## rhombohedral CaCd2Zn2Te5 in R3m, [0001] axis strained uniaxially by -0.75%
DFT (r2SCAN) results
lowest optical-branch frequency at the BZ center (negative for an imaginary mode): 10.90 cm⁻¹